{"formula": "a-InGaZnO4 (cooling rate 3 K/ps)", "case": "Zn atom (bonded to 5 O at 1.89 to 2.33 Å), pristine, quenched model 5", "xc": "DFT (r2SCAN)", "remark": "such values missed their lab check; a learned potential made the glass", "⁶⁷Zn quadrupole coupling constant (C_Q) [MHz]": -31.3, "quadrupolar asymmetry parameter ηQ": 0.45}